Simulation summary

Formula; Case; Method; Remark; Result
gaseous GeH3NH2; -; ωB97X-D3(BJ); -; dipole moment μ 1.13 D
gaseous In(C13H25N2)(Me)2 (C13H25N2 has SMILES CC(=CC(C)=NC(C)(C)C)[N-]C(C)(C)C); from the crystal with space group Fdd2, 2 formula units per primitive cell, hypothetical packing copied from the Al analogue; rev-vdW-DF2; -; "dipole moment μ 1.55 D; average indium–nitrogen bond length 2.233 Å; average indium–carbon bond length 2.188 Å"
gaseous CoHBr(CO)2(NO); -; ωB97X-D3(BJ); spin-contaminated; dipole moment μ 3.89 D